Q: What does DFT (r2SCAN) give for a (111)-oriented surface of MgBa₂H₆ (space group Fm-3m, No. 225) (9.2 Å film)?
A: The electron affinity is 0.68 eV.

Task: estimate the DFT-PBEsol result for a slab cut parallel to the (11-20) plane of In₃Te₂ (about 9 Å thick, with Sc for the outermost In).
Answer: electron affinity 3.75 eV

Q: What does DFT (LDA) give for the (11-20) surface of InGaAl3Sb5 (space group R3m) (8.8 Å film)?
A: The electron affinity is 4.24 eV.

Task: estimate the DFT-PBEsol result for a (11-20)-oriented surface of TlCdCsCl₆ (space group P312, No. 149) (10.2 Å film).
Answer: electron affinity 5.21 eV

Q: What does vdW-DF-cx give for a (001)-oriented surface of HfIn₂Cl₂Br₄ (space group C2/m, No. 12) (6.0 Å film)?
A: The electron affinity is 3.72 eV.

Q: What does DFT (r2SCAN) give for the (11-20) surface of SnGe3S2Se2 (space group R3m) (9.8 Å film)?
A: The electron affinity is 4.00 eV.

Q: What does DFT (r2SCAN) give for a (010)-oriented surface of SnTl₂HgI₄ (space group C2/m, No. 12) (7.0 Å film)?
A: The electron affinity is 3.84 eV.

Task: estimate the hybrid DFT (HSE06) result for a (100)-oriented surface of CdBe₄Te₅ (space group I-4m2, No. 119) (6.1 Å film).
Answer: electron affinity 3.96 eV

Q: What does hybrid DFT (HSE06) give for the (11-20) surface of YH2Cl (space group P6/mmm) (7.6 Å film)?
A: The electron affinity is 2.92 eV.

Q: What does hybrid DFT (HSE06) give for a (001)-oriented surface of HoNa₃Cl₆ (space group P2₁/c, No. 14) (10.1 Å film)?
A: The electron affinity is 2.54 eV.

Task: estimate the hybrid DFT (HSE06) result for a (010)-oriented surface of Al₂Ge₂O₇ (space group P2₁/c, No. 14) (14.4 Å film).
Answer: electron affinity 4.05 eV

Q: What does DFT (r2SCAN) give for a (010)-oriented surface of PdBaO₃ (space group C2/m, No. 12) (11.3 Å film)?
A: The electron affinity is 3.77 eV.

Task: estimate the PBEsol+D3(BJ) result for a (010)-oriented surface of Hg₂MgTe₃ (space group Imm2, No. 44) (20.6 Å film).
Answer: electron affinity 4.63 eV

Task: estimate the vdW-DF-C09 result for the (010) surface of LaY2ScO6 (space group Cm) (5.6 Å film).
Answer: electron affinity 1.09 eV

Q: What does hybrid DFT (HSE06) give for a slab cut parallel to the (100) plane of Tl₂HSBr (about 12 Å thick (on the ordered crystal's own axes), with Cs for the outermost Tl)?
A: The electron affinity is 1.84 eV.

Q: What does DFT (LDA) give for a (110)-oriented surface of IrTiO₄ (space group I4₁md, No. 109) (9.3 Å film)?
A: The electron affinity is 6.81 eV.

Task: estimate the DFT (r2SCAN) result for a (100)-oriented surface of Al₂GaN₃ (space group I-4m2, No. 119) (4.7 Å film).
Answer: electron affinity 3.55 eV

Task: estimate the SCAN+rVV10 result for a (100)-oriented surface of AlBP₂ (space group Pmn2₁, No. 31) (15.5 Å film).
Answer: electron affinity 3.87 eV

Task: estimate the TASK result for a (001)-oriented surface of Sn₄OF₆ (space group P2₁2₁2₁, No. 19) (8.0 Å film).
Answer: electron affinity 0.88 eV

Task: estimate the hybrid DFT (HSE06) result for a (100)-oriented surface of HfMg₂O₄ (space group C2/m, No. 12) (10.6 Å film).
Answer: electron affinity 1.74 eV

Q: What does HSEsol give for a (001)-oriented surface of SnNa₄Se₄ (space group P-42₁c, No. 114) (10.9 Å film)?
A: The electron affinity is 3.75 eV.

Task: estimate the DFT (r2SCAN) result for a (100)-oriented surface of Ag₂TeI₄ (space group I4/m, No. 87) (12.0 Å film).
Answer: electron affinity 5.13 eV

Q: What does r2SCAN+D3(BJ) give for a freestanding sheet of ZrSeHI (space group R3m, No. 160) (2 layers) (remark: doubtful)?
A: The electron affinity is 2.63 eV.

Task: estimate the WC result for a (100)-oriented surface of Al₂CaSe₄ (space group I422, No. 97) (7.4 Å film).
Answer: electron affinity 3.29 eV